crystal & symmetry & system & functional & remark & result \\
\hline
AgPd$_2$AuGe$_2$ & P3m1 & - & PBEsol & - & density of electronic states g(E) within roughly 0.2 eV on either side of the Fermi level 0.438 states/eV per atom \\
In2GaSb3 & P-3m1 & - & PBEsol & - & density of electronic states g(E) within roughly 0.2 eV on either side of the Fermi level 0.585 states/eV per atom \\
SnMoO4 & Cmmm & +1.5% biaxial strain in the (001) plane & PBE & - & density of electronic states g(E) within roughly 0.2 eV on either side of the Fermi level 0.315 states/eV per atom; DOS spin polarization near E$_F$ 86.09 %; largest single-site spin moment (m$_{max}$) 1.677 μB; strain energy E$_s$ 4.376 meV/atom; mean in-plane normal stress in the tension-positive convention 4.115 GPa \\
CdHgTe2 & P-6m2 & at 2 GPa & RPBE & doubtful & density of electronic states g(E) within roughly 0.2 eV on either side of the Fermi level 0.235 states/eV per atom \\